When a 2D form of Ge2Sb2S5 (two layers, parallel, S over a deeper S) is calculated with r²SCAN+rVV10, the bilayer binding energy is 0.291 J/m^2. We ran PBE+D3(BJ) on a 2D form of InTe (two layers, turned 180°, Te over In) and found that its ionization potential is 5.05 eV. We ran PBE on PtPdTe2Se2 (P2/m) (1 + 1 superlattice) and found that its N(E) within ~0.4 eV of E_F is 0.403 states/eV per atom. When InGaPAs (Pmm2) (3 + 3 superlattice) is calculated with r²SCAN+rVV10, the atomic volume is 23.9 Å^3/atom. We ran PBEsol on Ta2SnPbS4 (P-3m1) (1 + 1 superlattice) and found that its atomic volume is 20.8 Å^3/atom. When InScGaAlO6 (R3) (1 + 1 superlattice) is calculated with LDA, the electron effective mass is 0.35 m0. When a 2D form of ordered In0.5Ga0.5S (two layers, parallel, S over S) is calculated with HSE06@PBE, the calculated smallest direct gap is 2.472 eV. We ran LDA on a 2D form of TaS2 (two layers, parallel, S over S) and found that its N(E) within ~0.2 eV of E_F is 0.759 states/eV per atom. We ran PBE on Pb2Sn2S2TeSe (Pm) (1 + 1 superlattice) and found that its enthalpy of formation is -0.43 eV atom⁻¹. We ran r2SCAN on BaPbHfSnO6 (P4/mmm) (2 + 2 superlattice) and found that its atomic volume is 14.0 Å^3/atom. We ran r2SCAN on InAlSbAs (R3m) (remark: doubtful: it includes the strain energy of another functional's geometry) and found that its enthalpy of formation is -0.36 eV atom⁻¹. When a sheet of TiSe2 (two layers, parallel, Se over a deeper Se) is calculated with LDA, the work function is 5.65 eV.